First-principles data

When Hf2N2Se in P6_3/mmc is calculated with DFT-PBEsol (remark: without LO-TO splitting), the maximum zone-center phonon frequency (no LO-TO splitting) is 633 cm^-1.
When LaCo4Al3 in R-3m is calculated with PET-OMat-S (machine-learned potential), the bulk modulus is 104 GPa.
When the Fe-Cu-Al compound Fe2CuAl3 in P4/mmm (uniaxial [110] strain of +0.75%) is calculated with DFT-PBEsol, the cell parameter a is 2.910 angstrom, the lattice parameter c is 8.444 angstrom, the calculated density is 5.949 g/cm3, the nearest-neighbor distance averaged over all atoms is 2.451 angstrom, the smallest first-neighbour distance of aluminum is 2.414 angstrom and the first-shell Al bond distance (max.) is 3.058 angstrom.
When mercury phosphide (HgP2) in Pna2_1 is calculated with optB88-vdW, the volume per atom is 23 Å^3/atom.